Simulation summary

formula; space group; case; theory; remark; formation enthalpy [eV]
Hf₃Co; Cmcm; neutral vacancy on the hafnium sublattice (14-fold site), supercell size: 24 atoms, chemical potential limit: Co-rich; DFT (r2SCAN); -; 2.76
YScAgIn; F4̄3m; neutral vacancy on the silver sublattice, supercell size: 32 atoms, reference: pure elements; hybrid DFT (HSE06); doubtful: it includes the strain energy of another functional's geometry; 1.23
Ga₆NP₃As₂; P1; neutral vacancy on the arsenic sublattice (site 1 of 2), supercell size: 24 atoms, reference: pure elements; hybrid DFT (HSE06); doubtful: it includes the strain energy of another functional's geometry; 2.40
ordered PbS₀.₆₂₅Se₀.₃₇₅; Pm; neutral vacancy on the lead sublattice (site 1 of 8), supercell size: 32 atoms, reference: pure elements; SevenNet-0 (machine-learned potential); -; 1.43
MgMn₂Te₄; I4₁/amd; neutral vacancy on the manganese sublattice, supercell size: 28 atoms, reference: pure elements; DFT (PBEsol); -; 0.95
HfTi6Sn4; R-3m; neutral Ti-on-Hf antisite, 44-atom cell, from the pure elements; hybrid DFT (HSE06); doubtful: it includes the strain energy of another functional's geometry; 0.57
ordered Sc₀.₂₅Ga₀.₂₅Al₀.₅N; Cmmm; neutral vacancy on the scandium sublattice, supercell size: 32 atoms, reference: pure elements; DFT (PBEsol); doubtful; 8.26
murdochite-type Mg₆MnO₈; -; neutral vacancy on the oxygen sublattice (6-fold site), supercell size: 30 atoms, reference: pure elements; DFT (r2SCAN); -; 7.37
MgYPt₂; Fm3̄m; neutral vacancy on the platinum sublattice, supercell size: 32 atoms, reference: pure elements; hybrid DFT (HSE06); doubtful: it includes the strain energy of another functional's geometry; 1.49
SnZnSeTe; Cm; neutral vacancy on the selenium sublattice, supercell size: 36 atoms, reference: pure elements; rVV10; -; 1.66
MgHfCuZn; F4̄3m; neutral hafnium-on-copper antisite, supercell size: 32 atoms, reference: pure elements; DFT (PBEsol); -; 1.87
Sr₂AuIn₇; P4mm; neutral indium-on-strontium antisite (next to 4 Au and 12 In), supercell size: 30 atoms, reference: pure elements; r²SCAN+rVV10; doubtful: it includes the strain energy of another functional's geometry; 2.57
CaSn₂Bi₂; Cmcm; neutral bismuth interstitial, supercell size: 30 atoms, reference: pure elements; DFT (r2SCAN); -; 0.65
Hf3Rh2CuGaAl2; Cm; neutral Hf-on-Rh antisite, 27-atom cell, from the pure elements; DFT (r2SCAN); -; 4.09
Sc₆Sb₂As₃Te; C2/m; neutral scandium interstitial, supercell size: 36 atoms, reference: pure elements; DFT (r2SCAN); -; 3.28
Hf2PtS6; P-3m1; neutral Hf-on-Pt antisite, 36-atom cell, from the pure elements; rVV10; -; -2.84
LiZrNiIn; F4̄3m; neutral vacancy on the nickel sublattice, supercell size: 32 atoms, reference: pure elements; r²SCAN+rVV10; -; 2.63
Be₁₂W; I4/mmm; neutral vacancy on the tungsten sublattice, supercell size: 52 atoms, chemical potential limit: Be-rich; OFR2; doubtful: it includes the strain energy of another functional's geometry; 1.57
KH₃O₂; P2₁/c; neutral vacancy on the oxygen sublattice (3-fold site), supercell size: 24 atoms, reference: pure elements; DFT (r2SCAN); -; 3.91
MgNi₂O₄; C2/m; neutral vacancy on the nickel sublattice (site 2 of 3), supercell size: 28 atoms, reference: pure elements; hybrid DFT (HSE06); doubtful: it includes the strain energy of another functional's geometry; 6.13
Fe2AlSi; Pm-3m; neutral Si vacancy (site 1 of 2), 32-atom cell, from the pure elements; DFT (PBEsol); -; 3.25
Y₂CuNi₃Ge₄; P4̄m2; neutral vacancy on the germanium sublattice (site 2 of 3), supercell size: 30 atoms, reference: pure elements; DFT-LDA; doubtful: it includes the strain energy of another functional's geometry; 2.32
VMoPt₄Si₆; Pm; neutral vanadium-on-platinum antisite (site 3 of 4), supercell size: 24 atoms, reference: pure elements; DFT (r2SCAN); -; 2.02
Ba₂AgCu₃As₄; P4̄m2; neutral arsenic-on-copper antisite (5-fold site), supercell size: 30 atoms, reference: pure elements; DFT (PBEsol); -; 0.86
La₂Pd₃ZnGe₄; P4̄m2; neutral zinc interstitial, supercell size: 30 atoms, reference: pure elements; PET-MAD-S 1.6 (machine-learned potential); -; 1.82
CaB2H8; P42/m; neutral H vacancy (site 3 of 3), 44-atom cell, from the pure elements; PET-OMat-S+D3(BJ) (machine-learned potential); -; 2.03
ordered TaSnS₃.₅Se₀.₅; P3m1; neutral tantalum-on-tin antisite (site 2 of 2), supercell size: 48 atoms, reference: pure elements; DFT-LDA; doubtful: it includes the strain energy of another functional's geometry; -1.35
Ti₄Fe₃Pd; P4/mmm; neutral titanium-on-iron antisite (site 2 of 3), supercell size: 32 atoms, reference: pure elements; DFT (r2SCAN); doubtful; 0.70
Na₂ScCrO₄; P2/m; neutral vacancy on the oxygen sublattice (6-fold site), supercell size: 32 atoms, reference: pure elements; DFT-LDA; doubtful: it includes the strain energy of another functional's geometry; 6.54
Sc2Ta3C4; C2/m; neutral Ta vacancy (5-fold site), 27-atom cell, from the pure elements; hybrid DFT (HSE06); doubtful: it includes the strain energy of another functional's geometry; 6.03
ordered Ge₁.₂₅Si₁.₇₅C; P1; neutral vacancy on the silicon sublattice (site 1 of 7), supercell size: 32 atoms, reference: pure elements; hybrid DFT (HSE06); doubtful: it includes the strain energy of another functional's geometry; 0.76
LaAg₂Al₃; P6/mmm; neutral aluminum-on-silver antisite, supercell size: 36 atoms, reference: pure elements; r²SCAN+SOC; doubtful: it includes the strain energy of another functional's geometry; 0.54